Calculated properties

Ga2O3 with an amorphous structure, Ga atom (bonded to 5 O; 2.61 Å from the defect) at interstitial H (charge +1; as a hydroxyl; nearest metals Ga at 2.4 Å, Ga at 2.5 Å, Ga at 2.6 Å, Ga at 2.7 Å and Ga at 3.2 Å) / LAK on r2SCAN geometries (remark: such values missed their lab check; a learned potential made the glass) / NQCC C_Q for Ga-71: 14.7 MHz
SiF4 adsorption complex on clean Cu(111), coverage 1.14 per nm², intact / r2SCAN+rVV10 (remark: this method missed its lab check) / adsorbate binding energy E_b (more negative = stronger binding): -0.29 eV
intermediate in the aqueous cleavage of the B-O bond of [B(OH)F2-OSiH3]⁻ (a cluster model of borosilicate glass) by HF with H3O⁺, 3 further explicit waters, etchant at 1 mol/L, its parts already together, dissociative path; at this point: with the bond broken and nothing in its place / B3LYP-D4/C-PCM / B(central)–O(leaving) bond length: 2.668 angstrom
HfNiGa (#189), r2SCAN structure / r2SCAN + spin-orbit coupling + Boltzmann transport with a constant mean free path (remark: the same calculation in r2SCAN missed its lab check; may not be converged; so anisotropic that a polycrystal's value can lie far from the mean; numerically unsure, as it hardly conducts in one direction) / ordinary R_H (B ∥ a, B → 0, 295 K): 1.74 ×10⁻¹⁰ m³/C / weak-field ordinary Hall constant at 295 K for a c-axis field (positive if hole-like): 165 ×10⁻¹⁰ m³/C / orientationally averaged weak-field ordinary Hall coefficient at 295 K: 56.2 ×10⁻¹⁰ m³/C
α-quartz SiO2 (P3221), Ge on Si's site next to a vacancy of O, charge +2 / r2SCAN / Bader charge of one O atom 5.1 Å from the defect center: -1.62 e / average net Bader charge of 3 silicon atoms at a distance of 5.2 Å from the defect centre: 3.24 e
diamond cubic Si, Pt-Sn pair (PtSi–SnSi), net spin 0 μB at charge +2 and 1 μB at charge +1 / r2SCAN (remark: one charge would lose its carrier to a band; this method missed its lab check) / trap level E_t − E_v (2+/+): -0.06 eV / trap depth E_c − E_t (2+/+): 0.84 eV
dissociative electron attachment to gas-phase NFBr2 giving NFBr⁻ (a weakly bound complex of fragments) + Br / B2GP-PLYP-D3(BJ)//ωB97X-D3(BJ) (remark: not checked against measurements) / thermochemical threshold at 0 K: -0.90 eV
the gas-phase dissociative ionization e⁻ + Si(SiH3)Cl3 → SiCl3 + SiH3⁺ + 2 e⁻ / CCSD(T)//ωB97X-D3(BJ) (remark: not checked against measurements) / thermochemical threshold at 0 K: 11.42 eV
low-density amorphous structure of InGaZnO4 at 4.75 grams per cubic centimetre, In atom (bonded to 6 O at 2.09 to 2.39 Å), defect-free, quenched sample 7 / r2SCAN with semicore states (remark: such values missed their lab check, which had only other elements; a learned potential made the glass) / indium-115 quadrupolar coupling C_Q: -243 MHz
zinc-blende CdS (#216), substitutional As on the Cd site (AsCd) / DD-RSH-CAM / d_NN(As–S) at q = +3: 2.20 angstrom / As dopant offset from the lattice site at q = +3: 0.02 angstrom / d_NN(As–S) at q = +1: 2.37 angstrom / As dopant offset from the lattice site at q = +1: 0.11 angstrom
gas-phase electron-impact dissociative ionization Bi(SiH3) + e⁻ → SiH3⁺ + Bi + 2e⁻ / r2SCAN-D4//ωB97X-D3(BJ) (remark: not checked against measurements) / thermochemical threshold at 0 K: 10.28 eV
a-InGaZnO (In:Ga:Zn = 5:1:3), In atom (bonded to 6 O at 2.13 to 2.34 Å) (the lower in coupling of 2 such), defect-free, quenched sample 2 / LAK on r2SCAN geometries (remark: such values missed their lab check, which had only other elements; a learned potential made the glass) / indium-115 quadrupolar coupling C_Q: -125 MHz